First-principles data

When the complex formed by P replacing Si and Mg replacing Si in β-N4Si3 (space group P6_3/m) (charge +1, spin 1, about C1 symmetry, nucleus: Si with 4 N at 1.71 to 1.74 Å, 4.57 Å from the atom with the most spin) is calculated with r²SCAN on HSE06 geometries, the Voronoi atomic spin population ρ is -0.004 electrons.
When a Be substitutional in diamond cubic Si (space group Fd-3m) (charge -1, spin 1/2, about Cs symmetry, nucleus: Si with 1 Be at 2.33 Å and 3 Si at 2.35 to 2.36 Å, with the most spin) is calculated with r²SCAN on HSE06 geometries (remark: probably depends on the cell's size), the Voronoi atomic spin population ρ is 0.146 electrons.
We ran DD-PBE0 on HSE06 geometries on the complex formed by Ta replacing Hf and Sc replacing Hf in ferroelectric orthorhombic HfO2 (charge -1, spin 1/2, about C1 symmetry, nucleus: Hf with 7 O at 2.04 to 2.23 Å, 3.45 Å from the atom with the most spin) (remark: the electron may be partly the host's own) and found that its Voronoi atomic spin population ρ is 0.006 electrons.
We ran HSE06 on Cr replacing Si in zinc-blende GeSi (an ordered alloy, charge 0, spin 1, about Td symmetry, nucleus: Si with 4 Ge at 2.40 Å, 6.79 Å from the atom with the most spin, mean of 12 alike) (remark: may be spin-contaminated) and found that its Voronoi atomic spin population ρ is 0.001 electrons.
When the complex formed by F replacing C and As replacing Si in 4H-CSi (4H polytype, charge +1, spin 1/2, on the hexagonal site of Si and the quasi-cubic site of C, about C1 symmetry, nucleus: Si with 4 C at 1.88 to 1.90 Å, 2.96 Å from the atom with the most spin) is calculated with HSE06, the Voronoi atomic spin population ρ is 0.025 electrons, the local s-channel spin population (PAW-sphere projection) is 0.003 electrons, the p-projected spin magnetization within the atom's PAW sphere is 0.004 electrons and the d-projected spin magnetization within the atom's PAW sphere is 0.006 electrons.
We ran r²SCAN on HSE06 geometries on Cd on Ge's site in diamond-cubic Ge (space group Fd-3m) (at the measured lattice, charge 0, spin 1, about C3v symmetry, nucleus: Ge with 3 Ge at 2.41 to 2.44 Å and 1 Cd at 2.57 Å, with the most spin, mean of 3 alike) (remark: probably depends on the cell's size; sensitive to the k-mesh) and found that its Voronoi atomic spin population ρ is 0.156 electrons.
We ran HSE06 on a vacant Zr site in zircon-type O4SiZr (charge -1, spin 1/2, about C1 symmetry, nucleus: Si with 4 O at 1.61 to 1.70 Å, 1.7 Å from the atom with the most spin) (remark: this charge is never the stable one; the state is in doubt) and found that its Voronoi atomic spin population ρ is -0.004 electrons, its local s-channel spin population (PAW-sphere projection) is -0.004 electrons, its p-projected spin magnetization within the atom's PAW sphere is -0.009 electrons and its d-projected spin magnetization within the atom's PAW sphere is 0.003 electrons.
When the complex formed by W replacing Hf and Ga replacing Hf in HfO4Zr (space group Pc) (polar orthorhombic phase, Hf and Zr in alternate (001) planes, charge -1, spin 1, about C1 symmetry, nucleus: W with 7 O at 1.99 to 2.30 Å, part of the defect and with the most spin) is calculated with PBEsol on HSE06 geometries, the Voronoi atomic spin population ρ is 1.358 electrons.